[vdW-DF-cx] L12 FePd3, spins ferromagnetic: DOS within ~0.4 eV of EF = 1.014 states/eV per atom, spin polarization near the Fermi level = -51.27 %, maximum local spin moment = 3.338 Bohr magnetons; vs observed: FePd3 (Cu3Au type, Pm-3m): ordered moment = 3.1 μB (for Fe, atomically ordered, neutron diffraction)
[r2SCAN+rVV10] MnNb2S4Se2 in P3m1, spins alternating (10-10) planes: DOS within ~0.4 eV of EF = 0.561 states/eV per atom, maximum local spin moment = 3.182 Bohr magnetons
[DFT (PBEsol)] MgIr2O6 in Cmmm: DOS within ~0.4 eV of EF = 0.497 states/eV per atom
[DFT (LDA)] monoclinic tantalum diselenide (TaSe2) in P21/c: DOS within ~0.4 eV of EF = 0.492 states/eV per atom